Computed values

ZrTaRu2 (space group P4/mmm, #123) (uniaxial strain ε = +2.4% along [100]) was studied in LDA (remark: doubtful), where its energy relative to the unstrained structure equals 5.228 meV per atom.

Within PBEsol, Pb2Zr3O8 (space group C2/m) (+1% biaxial strain in the (010) plane) is found to have an energy relative to the unstrained structure of 1.196 meV per atom and a ⟨σ_∥⟩ (tension positive) of 1.283 GPa.

Within PBEsol, LaMnNP (space group P4/nmm, #129) (under biaxial strain of +1.5% in the (001) plane) is found to have an energy relative to the unstrained structure of 5.767 meV per atom and a ⟨σ_∥⟩ (tension positive) of 4.069 GPa.

Fe5Ir4 (space group I4/mmm, #139) (+1.2% shear deformation between [110] and [001]) was studied in PET-OMat-S (machine-learned potential) (remark: not the ground state), where its energy relative to the unstrained structure equals 0.765 meV per atom and its shear stress τ equals 1.559 GPa.

Within r2SCAN, YScSe2O6F2 (space group Pm) (+1.6% biaxial strain in the (010) plane, other dimensions held) is found to have an energy relative to the unstrained structure of 3.585 meV per atom and a ⟨σ_∥⟩ (tension positive) of 2.719 GPa.

BiN2F5 (space group Immm, #71) (under biaxial strain of +1.5% in the (100) plane) was studied in rev-vdW-DF2, where its energy relative to the unstrained structure equals -0.723 meV per atom and its ⟨σ_∥⟩ (tension positive) equals 0.232 GPa.

Within PET-OMat-S (machine-learned potential), D03 triiron aluminide ((111)-plane biaxial strain: +2%, cell clamped out of plane) is found to have an energy relative to the unstrained structure of 9.919 meV per atom and a ⟨σ_∥⟩ (tension positive) of 6.395 GPa.

C5FeO5 (space group C2/c) (+2% biaxial strain in the (001) plane, other dimensions held) was studied in rVV10, where its energy relative to the unstrained structure equals 0.861 meV per atom and its ⟨σ_∥⟩ (tension positive) equals 0.389 GPa.